DFT results

At the PBEsol ΔSCF on r²SCAN+rVV10 geometries level, a P atom (bonded to 3 H, and to W of the surface) of intact adsorbed PH3 on bare W(110) (coverage 0.88 per nm²) (remark: not checked against measurements; at best metastable, as a reacted form is lower) shows a shift in P 2p3/2 core ionisation energy (binding energy plus adsorbate-free surface work function) relative to phosphorus attached to 3 H in PH$_3$ gas of -1.54 eV.